Compound, Symmetry, Case, Functional, Remark, Result
2H-MoS2 (P63/mmc) with V on 2% of the Mo sites (3.7×10²⁰ cm⁻³), -, "bulk layered crystal, periodic array of neutral dopants, at the undoped r2SCAN+rVV10 lattice, no spin-orbit coupling", r2SCAN on r2SCAN+rVV10 geometries, not checked against measurements, "Fermi level penetration into the valence band (rigid bands of the pure host, same hole density) 0.241 eV; D(E_F) for rigid bands of the pure host at matched hole density 2.3e+21 per eV per cm³"
non-crystalline In–Ga–Zn oxide with [In]:[Ga]:[Zn] = 3:1:2, -, "Zn atom (bonded to 4 O at 1.92 to 2.14 Å), defect-free, melt-quenched sample 5", HSE06 on r2SCAN geometries, such values missed their lab check; a learned potential made the glass, ⁶⁷Zn C_Q 27.6 MHz
intermediate of the gas-phase ligand exchange Ru(dmpd)2 + AlH3 → RuH(dmpd) + AlH2(dmpd), -, "singlet, with both the old and the new bonds; dmpd: 2,4-dimethylpentadienyl", ωB97X-D3(BJ), -, distance between the Al and C atoms that become bonded in the reaction 1.99 Å; Mayer bond order of the Al–C bond formed in the reaction 0.97
gaseous Co(acac)(C2H4)2, -, acac: acetylacetonato, ωB97M-V//PBE0-D3(BJ), a ground state's spin is unsure, energy of the singlet state above the triplet state 40.5 kJ/mol
bixbyite In₂O₃, "Ia3̄, no. 206", "Si replacing In neighboring the O self-interstitial, charge 0, spin 1/2, on the In site with 6 O at a mean 2.19 Å, about C1 symmetry, nucleus: O with 3 In at 2.07 to 2.25 Å and 1 O at 2.09 Å, part of the defect and with the most spin", r2SCAN on HSE06 geometries, this charge is never the stable one, ¹⁷O nuclear quadrupole coupling e²Qq/h -7.60 MHz; spin-up minus spin-down electron count in the atom's Voronoi cell 0.649 electrons
splitting of Si₃H₈* into SiH₃SiH₂* + SiH₃* on the mixed cobalt/silicon-terminated CoSi(100) surface, -, -, optB88-vdW//rev-vdW-DF2, the same calculation in rev-vdW-DF2 missed its lab check; an adsorbate has partly split; it probably has a faster way to split, transition-state energy relative to the adsorbed reactant 0.37 eV
non-crystalline HfO₂ with 6.7 surface OH groups per square nanometer, -, "reaction O-H* + Hf(NEtMe)4 → O-Hf(NEtMe)3* + HNEtMe (Hf(NEtMe)4 = tetrakis(ethylmethylamido)hafnium) at a full inhibitor layer of bis(dimethylamino)dimethylsilane (bound by SiMe2(NMe2)2 + H* → SiC4H12N* + C2H7N; 1.7 per nm²), 1.19 nm² supercell, gas pressure 10 Pa", transition-state theory on optB88-vdW//r2SCAN+rVV10, "not checked against measurements; a surface atom is drawn up, over an unknown barrier; an unconfirmed saddle; one patch of a glass that a learned potential made; with estimated vibrations", "E_a(from adsorbed state, 250 °C) in the Arrhenius rate law 1.68 eV; log k (base 10, k in s⁻¹) for the surface reaction from the adsorbed state at 250 °C -5.2; lg(k_rev/s⁻¹), T = 250 °C 3.3; decadic logarithm of the reaction probability per incident molecule at 250 °C -14.0"
the gas-phase dissociative ionization e⁻ + Ge(CH2SiMe3)Cl3 → GeCl3⁺ + CH2SiMe3 + 2 e⁻, -, -, r2SCAN-D4//ωB97X-D3(BJ), not checked against measurements, thermochemical onset at 0 K 11.71 eV
"bare NiSi(010), in the setting Pnma, whose b is the shortest axis", -, "surface Ni atom (bonded to 4 Si, and to S of the adsorbate; 0.2 Å above the adsorbate-free surface's top heavy atom) beside intact adsorbed EtSH, coverage 0.89 per nm²", PBEsol ΔSCF on r2SCAN+rVV10 geometries, "its lab check passed, but had no case like this; the thin slab distorts; the surface is metastable, as it has a lower form; at best metastable, as a reacted form is lower", Ni 2p3/2 binding energy shift relative to the substrate peak -0.62 eV
"attack by water, facilitated by aqueous H₂PO₄⁻, that cleaves the Si–N linkage of a Si(OH)₃-NHSiH₃ cluster representing silicon nitride", -, "microsolvated by 3 extra waters, 1 mol/L etchant, associative route", ωB97M-V/C-PCM//B3LYP-D4, this method missed its lab check; the change with temperature is unreliable; ωB97M-V's Si-N barriers are far below those from measured etch rates, common logarithm of the transition-state theory (TST) rate per bond per second in 1 molar etchant at 80 °C 3.0; common logarithm of the transition-state theory (TST) rate per bond per second in 1 molar etchant at 160 °C 2.9
"H-transfer step from adsorbed CH₃CH₂NHCH₃ to the Ni(111) surface, CH₃CH₂NHCH₃* → CH₃NHCH₂CH₂* + H*", -, -, r2SCAN+rVV10//rev-vdW-DF2, not checked against measurements, Δ_rE for separately adsorbed species 0.03 eV
gas-phase reaction SiCl3(CH2CH2CH3) + HOSiH2OSiH2OH → SiCl2(CH2CH2CH3)(OSiH2OSiH2OH) + HCl, -, path: proton relay through the neighboring OH; second reactant: a molecular model of a pair of neighbouring silanols; surface modeled: silica, r2SCAN-D4//ωB97X-D3(BJ), "not checked against measurements; the direct proton transfer may be lower; part of the path wasn't followed, so the barrier may be higher", activation enthalpy at 298 K relative to the separated reactants on the singlet surface 49.5 kJ/mol
Si(OEt)4 adsorbed on bare Ru(0001), -, "molecular adsorption, coverage 0.99 nm⁻²", r2SCAN+rVV10, -, "deformation energy of the surface 0.10 eV; adsorbate contribution to the deformation energy 0.34 eV; interaction term of the adsorption energy, with adsorbate and surface in their deformed geometries -2.47 eV; nonlocal dispersion contribution to the adsorption energy -1.10 eV"
gaseous AlMe3(AsH3), -, name: (arsine)trimethylaluminium, binary-encounter-Bethe (BEB) theory on Hartree-Fock orbitals with an ωB97M-V threshold, not checked against measurements, total electron ionization cross section at 10 eV 0.268 Å²; total electron ionization cross section at 12 eV 1.13 Å²; total electron ionization cross section at 15 eV 2.96 Å²; total electron ionization cross section at 20 eV 7.52 Å²; total electron ionization cross section at 30 eV 13.3 Å²; total electron ionization cross section at 50 eV 17.3 Å²
"CH₂NH₂ adsorbate on RuAl(100), Al-terminated", -, -, optB88-vdW//rev-vdW-DF2, the same calculation in rev-vdW-DF2 missed its lab check, "energy of formation from CH₄(g), NH₃(g) and H₂(g) 0.07 eV"
polar orthorhombic (Pca21) ZrO2 with Mg on 3.12% of the cation sites and compensating vacancies on 1.56% of the O sites, -, "(001) film at +3% biaxial strain, one quasi-random Zr31MgO63 cell, uniform polarization reversal through the tetragonal structure", PBEsol, "not checked against measurements; the tetragonal structure is no minimum here, so the path may pass by others", "energy offset of the reversed-polarization state from the starting state, without dopant migration 6.9 meV per formula unit; c-axis spontaneous polarization, half the polarization change on switching 37.8 μC cm⁻²"
α-Al₂O₃, -, "As replacing Al, charge -1, spin 1/2, about C3 symmetry, nucleus: O with 3 Al at 1.79 to 1.89 Å, 2.59 Å from the atom with the most spin, mean of 3 alike", HSE06, -, l = 1 component of the spin population in the atom's PAW sphere 0.027 electrons
aqueous cleavage of the Si-O bond of Si(OH)2-O in the ring Si(OH)2O(Si(OH)2O)3 (a cluster model of SiO2) by HF with H3O⁺, -, "3 additional explicit water molecules, 1 M preassociated etchant, associative pathway", PBE0-D3(BJ)/SMD//B3LYP-D4, "this method missed its lab check; in ωB97M-V/SMD it lies below a neighboring minimum, so is no barrier from that side", Gibbs free energy of the second transition state (H transfer) relative to the separated reactants at 25 °C 27.3 kJ/mol; free energy of the Si–O bond-breaking transition state TS4 relative to the isolated reactants at 25 °C 35.6 kJ/mol
gaseous AlCl2(NCO), -, name: dichloro(isocyanato)aluminium, ωB97X-D3(BJ), -, Hirshfeld charge on Al 0.64 e; Hirshfeld charge per Cl atom -0.18 e; Hirshfeld charge on the isocyanato ligand -0.27 e
clean C54 TiSi₂(001) surface, -, "O atom (bonded to C, and to Si and Ti of the surface) of intact adsorbed CF3COOH, adsorption density 0.64 nm⁻²", PBEsol ΔSCF on r2SCAN+rVV10 geometries, "its lab check passed, but had no case like this; the thin slab distorts; the surface is metastable, as it has a lower form", "O 1s binding energy (referenced to the Fermi level, calibrated to one measured line) 532.41 eV"
non-crystalline In–Ga–Zn oxide with [In]:[Ga]:[Zn] = 1:1:4, -, "Zn atom (bonded to 4 O; 2.79 Å from the defect) at an O vacancy (charge 0; the missing O was bonded to 4 Zn; nearest metals Zn at 1.7 Å, Zn at 1.8 Å, Zn at 2.0 Å, Zn at 2.1 Å and Zn at 2.8 Å)", r2SCAN, not checked against measurements; a learned potential made the glass; with the core hole its sign may differ, "Zn 1s binding energy shift in the initial-state approximation, relative to the Zn mean in the pristine film 0.43 eV; initial-state Zn 1s core-level binding energy shift relative to the same atom in the defect-free structure 0.12 eV"
polar orthorhombic (Pca21) Hf0.5Zr0.5O2 with Lu on 6.25% of the cation sites and Ta on 6.25% of the cation sites, -, "stress-free, one quasi-random Hf14Zr14Lu2Ta2O64 cell, single domain, axis 1 the long one and 3 along the polarization as counted from fluorite", r2SCAN, not checked against measurements, elastic modulus C11 359 GPa; elastic modulus C22 396 GPa; elastic modulus C33 388 GPa; elastic modulus C23 128 GPa; elastic modulus C13 105 GPa; elastic modulus C12 138 GPa
Mo(110) (clean surface), -, "reaction MoCp2H2 → MoH(C5H5)2* + H* (MoCp2H2 = bis(cyclopentadienyl)dihydridomolybdenum) at a full inhibitor layer of aniline (bound by aniline → C6H6N* + ½ H2; 2.6 per nm²), 1.54 nm² surface unit cell", rev-vdW-DF2//r2SCAN+rVV10, "not checked against measurements; a spectator ligand has slipped on or left its metal; from a constrained structure, not a true saddle; the inhibitors move aside, over an unknown barrier", "apparent barrier (transition state vs. separated reactants) 2.59 eV; surface reaction barrier starting from the adsorbed state 3.27 eV; ΔE_TS, inhibited minus uninhibited surface, each at its best site 5.50 eV"
monoclinic β-Ga₂O₃ (C2/m) with 4.17% of the Ga atoms replaced by Zr (1.6×10²¹ cm⁻³), -, "ordered neutral dopants, site CN = 6 (O neighbors), undoped-host lattice (r2SCAN), site sym. m, w/o SOC", r2SCAN, not checked against measurements, "root-mean-square matrix element for electron scattering by dopants, multiplied by the cell volume, at wavevector transfer 0.67 Å⁻¹ and 1.21 eV from the band edge 7 eV Å³"
hydrogen-terminated Si(111) surface, -, "reaction Ge2H6(g) + H* → GeH3* + GeH4(g) (exchange with a surface group; the molecule's Ge atom gives one of its own H atoms to the leaving group, and takes the surface's) at a surface Si atom, surface cell area 1.15 nm²", RPBE//r2SCAN+rVV10, not checked against measurements; the saddle covers only part of the step, "barrier height referenced to the adsorbed state 1.42 eV; apparent activation energy (TS relative to the separated reactants) 1.56 eV; E_a,rev (from adsorbed products) 1.38 eV; overall energy barrier including desorption (largest rise from any state to a later one) 1.61 eV"
"bare, unpassivated (110) GaAs", -, "surface As atom (bonded to H and 3 Ga; 0.4 Å below the adsorbate-free surface's top heavy atom) beside reacted HBr (split into Br (on Ga) and H (on As)), adsorption density 0.74 nm⁻²", PBEsol ΔSCF on r2SCAN+rVV10 geometries, "its lab check passed, but had no case like this; other products may be lower", As 3d5/2 binding energy shift relative to the substrate peak 0.71 eV
the reaction CH2C(CH2)NCH* → CH2C(CH2)N* + CH* on Si-terminated CoSi2(111), -, -, rev-vdW-DF2, -, "C-N separation at the saddle point for the dissociating bond 2.07 Å; magnitude of the imaginary vibrational wavenumber at the saddle point, slab kept rigid 214 cm^-1; Q_ads^TS (Bader, net) -2.75 e; ZPE difference between transition state and initial state -0.09 eV"
As substituting for Si at the coincidence interface of B20 CoSi(001) with Ta-terminated WC-type TaN(0001), -, "solute coverage 1 atom per 1.54 nm², 8:21 coincidence cell, 0° rotation, TaN strained -0.5% and -1.5%", r2SCAN, "not checked against measurements; an idealized interface, with no sites tried inside the TaN; the host has moments that may be an artifact; the interface was relaxed in a higher electronic state; the conductor would break within itself first", FS segregation energy on the TaN side of the fracture with respect to substitutional solute in bulk CoSi (negative favors segregation) -1.89 eV
W(110) (clean surface), -, "Mo(CO)6 adsorbed on a full inhibitor layer of bis(dimethylamino)dimethylsilane (bound by SiMe2(NMe2)2 → SiC4H12N* + C2H6N*; 1.3 per nm²), 1.48 nm² surface unit cell", transition-state theory on optB88-vdW//r2SCAN+rVV10, not checked against measurements; it binds more strongly between the inhibitors; with estimated vibrations, log10 of the first-order rate constant for molecular desorption in s⁻¹ at 150 °C 11.2; log10 of the first-order rate constant for molecular desorption in s⁻¹ at 250 °C 12.2; log10 of the first-order rate constant for molecular desorption in s⁻¹ at 350 °C 12.9
"La,Ta co-doped antipolar orthorhombic Pbca ZrO₂ with 6.25% La and 6.25% Ta on the cation sites", -, "fully relaxed Zr₂₈La₂Ta₂O₆₄ supercell, one special quasi-random structure", r2SCAN+rVV10, -, mean Bader net atomic charge on lanthanum 2.15 e; mean Bader net atomic charge on zirconium 2.69 e; mean Bader net atomic charge on tantalum 3.04 e; mean Bader net atomic charge on oxygen -1.34 e
GaP, "F4̄3m, no. 216", "Ge_Ga at the (111) intrinsic stacking fault, charge state +1, relative to its bulk site on the lower-energy side of the polar fault", PBEsol on rescaled r2SCAN geometries (VASP), not checked against measurements; uncertain by about 0.005 eV from the potential step across the fault, "E_site at d = 0.4 Å from the fault center (cation-face side, hexagonal layer) 0.000 eV; site energy at 2.8 Å from the fault center toward the anion face (hexagonal stacking) 0.005 eV; relative energy of the site with local cubic stacking 3.6 Å from the fault midplane on the cation-face side -0.003 eV"
Ca₅Pt₂, "C2/c, no. 15", "crystal structure from r²SCAN, cell edges b, c, a in order of increasing length", PBEsol + Boltzmann transport with a constant mean free path, the same calculation in r2SCAN missed its lab check, 1/(e·abs(mean R_H)) at 295 K 1.31 ×10²² cm⁻³; carrier Hall mobility normalised to a mean free path of 1 nm at 295 K 1.66 cm² V⁻¹ s⁻¹